Simulation summary

Formula	Symmetry	System	Functional	Remark	Result
K<sub>2</sub>NaNbO<sub>4</sub>	I-4	-	r2SCAN	doubtful	harmonic mean of the directional hole effective masses 4.415 m_0
Rb4SeTe	R-3m	-	TM	doubtful	harmonic mean of the directional hole effective masses 2.599 m_0
AcHO2	P21	-	MS2	doubtful	harmonic mean of the directional hole effective masses 1.835 m_0
Ag₂SSrTe	Cmcm, #63	-	PBEsol	-	harmonic mean of the directional hole effective masses 0.173 m_0; max. Γ phonon freq. (computed cell) 254.7 cm^-1
Ge<sub>6</sub>S<sub>4</sub>SeTe	Cm	-	rev-vdW-DF2	doubtful	harmonic mean of the directional hole effective masses 0.170 m_0
HfO<sub>3</sub>Zn	R3c	-	AK13	doubtful	harmonic mean of the directional hole effective masses 3.404 m_0
Br<sub>4</sub>Cl<sub>2</sub>Cs<sub>2</sub>LaNa	I4/mmm	-	PBEsol	doubtful	harmonic mean of the directional hole effective masses 1.464 m_0
WSSe	Pmma	sheet, 2 layers	rVV10	-	harmonic mean of the directional hole effective masses 1.092 m_0